r²SCAN+rVV10 gives AuSb7Te16F48 [P1, No. 1] a net magnetic moment μ of 0.00 μ_B/atom. r2SCAN predicts that Y4AsS3 [I4/mmm, No. 139] has a net magnetic moment μ of 0.00 μ_B/atom. r²SCAN+rVV10 gives Th2Sb3Se [P4mm] a net magnetic moment μ of 0.00 μ_B/atom. r²SCAN+rVV10 predicts that Dy2SbSe [R-3m] (remark: 4f moments left out) has a net magnetic moment μ of 0.00 μ_B/atom.